Computed values

harmonic transition-state theory on r2SCAN+rVV10//rev-vdW-DF2 run on loss of one Cl atom from adsorbed MoCl2 to the Mo(110) surface, leaving MoCl* and Cl*, at a carbon precoverage of 5.3 atoms per nm², 1.12 nm² surface supercell (remark: the same calculation in rev-vdW-DF2 missed its lab check on clean surfaces' barriers; the surface itself rearranges; the layer rearranges into a higher form than its reference, and a lower one may exist; the layer has a lower arrangement that the search missed) finished: log10 of the backward rate constant in s⁻¹ (300 °C, per site at unit coverages) = 5.5
harmonic transition-state theory on r2SCAN+rVV10//rev-vdW-DF2 run on the reaction Si2H6* → SiH3SiH2* + H* on Ru(0001) precovered with 5.9 O per nm², 1.02 nm² cell (remark: the same calculation in rev-vdW-DF2 missed its lab check on clean surfaces' barriers; an adsorbate has partly split) finished: log10 of the backward rate constant in s⁻¹ (300 °C, per site at unit coverages) = 12.7